{"formula": "HfNiP", "sg": "Pnma", "case": "(010)-oriented surface, 7.3 Å film", "xc": "TM", "work function [eV]": 4.2}
{"formula": "BaRhCu2", "case": "(11-20) film, about 8 Å thick (on the ordered crystal's own axes)", "xc": "HSE06", "DOS within ~0.2 eV of EF [states/eV per atom]": 0.372}
{"formula": "CdZnO2", "sg": "P1", "xc": "r2SCAN", "cell length a [Å]": 3.373, "b lattice parameter [Å]": 5.877, "cell length c [Å]": 5.966, "density ρ [g/cm³]": 6.240, "average nearest-neighbor distance [Å]": 2.029, "average nearest-neighbor distance around Zn (CN = 4) [Å]": 1.984}
{"formula": "Li2TeI6", "case": "neutral lithium vacancy (VLi) in a sheet, 63-atom cell", "xc": "r2SCAN", "work function [eV]": 6.6}
{"formula": "InAl4P4As", "sg": "R3m", "xc": "PET-OMAD-S+D3(BJ) (machine-learned potential)", "formation energy from the elements [eV/atom]": -0.4}
{"formula": "Ga3AlSe4", "sg": "P3m1", "xc": "rVV10", "C13 [GPa]": 11.77, "C33 [GPa]": 38.49, "C44 [GPa]": 8.42, "Hill-averaged Poisson ratio": 0.266}
{"formula": "α-CTa2", "sg": "P-3m1", "case": "neutral B interstitial, 27-atom cell", "xc": "r2SCAN", "DOS within ~0.4 eV of EF [states/eV per atom]": 0.260}
{"formula": "BaPt2Ga2", "sg": "P4/nmm", "case": "(100)-oriented surface, 8.9 Å film", "xc": "HISS", "work function [eV]": 3.4}
{"formula": "SnGe4Si7", "sg": "P3m1", "xc": "mBEEF", "computed energy of the lowest unoccupied state relative to the highest occupied state [eV]": 0.151}
{"formula": "akimotoite (MgSiO3)", "case": "platinum incorporated on the magnesium sublattice (PtMg), 1 in 8", "xc": "r2SCAN", "substitution energy E_sub [eV]": 8.2}
{"formula": "ZnPbSe2", "sg": "P4/mmm", "xc": "LDA", "compression modulus [GPa]": 66}
{"formula": "MoPAs", "sg": "Cmc2_1", "case": "(010)-oriented surface, 5.7 Å film", "xc": "PBEsol", "DOS within ~0.2 eV of EF [states/eV per atom]": 0.750}
{"formula": "Ta2Ru5Co", "sg": "P4/mmm", "xc": "SevenNet-0 (machine-learned potential)", "volume per atom [Å3/atom]": 15}
{"formula": "ZrIr2", "sg": "I4_1/amd", "case": "(001)-oriented surface, 18.5 Å film", "xc": "r2SCAN+SOC", "work function [eV]": 4.7}
{"formula": "Cd2Zn5Te7", "sg": "P1", "xc": "HSE06", "computed largest Eg near the Fermi energy [eV]": 1.926, "computed energy of the lowest unoccupied state relative to the highest occupied state [eV]": 1.926}
{"formula": "SrSeO3", "sg": "Pnma", "case": "antimony incorporated on the selenium sublattice (SbSe), 25% Sb", "xc": "HSE06", "computed energy of the lowest unoccupied state relative to the highest occupied state [eV]": 0.000}